Calculations on an O atom (neighbours Ga at 1.83 Å (which has 4 O), Zn at 1.88 Å (3 O), Zn at 1.90 Å (3 O); 3.32 Å from the defect) at an O vacancy holding one H (charge +1; as H on metal; the missing O was bonded to 1 In and 2 Zn; nearest metals Zn at 1.8 Å, In at 2.2 Å, Zn at 2.9 Å, Ga at 3.1 Å and Ga at 3.2 Å) in amorphous InGaZnO4 with a low mass density of 5.24 g cm⁻³ with r2SCAN ΔSCF (remark: not checked against measurements; a learned potential made the glass; without the cell's charged background, about 0.2 eV higher per unit of positive charge) yield an O 1s XPS binding energy shift vs. the mean over O atoms in the defect-free film of 0.93 eV.